Calculated properties

Q: What does rev-vdW-DF2 give for Ti(N(CH3)2)2Cl2 adsorbed on Si/Ti-terminated Ti5Si3(0001)?
A: The shortest bond from adsorbate Ti to surface Ti is 2.95 Å, the shortest bond from adsorbate N to surface Ti is 2.18 Å, the shortest bond from adsorbate Cl to surface Ti is 2.44 Å, the Ti-N bond length within the adsorbate is 2.02 Å, the longest C-N bond length within the adsorbate is 1.49 Å and the longest Ti-Cl bond length within the adsorbate is 2.34 Å.